First-principles data

Crystal & Symmetry & Case & Method & Atomic volume [A^3/atom] \\
\hline
InB$_{5}$N$_{4}$P$_{2}$ & #8 & - & PBE+D3(BJ) & 11.9 \\
PdNiGeSi & #31 & biaxial ε$_{∥}$ = +1.6%, (001) plane & CHGNet 0.3.0 (machine-learned potential) & 14.4 \\
Au-In-Al compound AuInAl & #216 & - & SCAN & 20.3 \\
HgPbO3 & Cmcm & - & SevenNet-0 (machine-learned potential) & 14.8 \\
InGaS$_{2}$ (indium gallium sulfide) & #187 & biaxial ε$_{∥}$ = -1%, (0001) plane & PET-OMAD-S+D3(BJ) (machine-learned potential) & 22.1 \\
NbCrCSi & #25 & - & MACE-MPA-0 (machine-learned potential) & 12.2 \\
Si$_{5}$C & #156 & - & PBEsol & 16.6 \\
MgCd$_{2}$HgTe$_{4}$ (magnesium cadmium mercury telluride) & #8 & -1.2% [001] uniaxial strain & MACE-MPA-0 (machine-learned potential) & 36.2 \\
Sn$_{3}$Si$_{5}$C$_{4}$ & #156 & - & PBEsol & 16.0 \\
AsSbSeTe$_{2}$ & #44 & - & PBEsol & 26.6 \\
Fe2PtCo & Pmmm & - & EAM (force field) & 11.9 \\
Ge$_{3}$ZrSn$_{2}$O$_{9}$ & #164 & - & r2SCAN & 13.8 \\